compound, symmetry, functional, computed E_gap [eV]
COS, R3m, LC-ωPBE, 11.73
V2InN, P63/mmc, HSE06, 0.00